Calculated properties

1. GeBi2STe3, 2D sheet: LAK computed energy gap 0.67 eV
2. ordered Ge0.5Si2.5N4 (space group I-4): revPBE computed energy gap 3.73 eV